Simulation summary

* K2CaMnV2O8 [P-3m1, no. 164]: HSE06 formation energy -2.5 eV per atom
* Ba2ScBiO6 [Fm-3m, no. 225]: PBEsol formation energy -2.6 eV per atom
* Ti4NiCu3 [Pmm2, no. 25]: PBEsol formation energy -0.2 eV per atom
* Mn4Fe2GaSn [Pmmm, no. 47]: PBEsol formation energy 0.1 eV per atom